Calculated properties

We ran r2SCAN on monoclinic CaBeSiO4 [Cc] and found that its magnetic moment per atom is 0.0 Bohr magnetons per atom.
When ReTeS [F-43m] is calculated with r2SCAN+rVV10, the magnetic moment per atom is 0.0 Bohr magnetons per atom.